DFT results

ScAl3 (Pm-3m, cubic), L12 phase, triaxial (hydrostatic) tensile loading by DFT-r2SCAN => separation r(Al–Al) of the neighboring atoms pulled apart most on loading to 10% mean linear strain 3.176 Å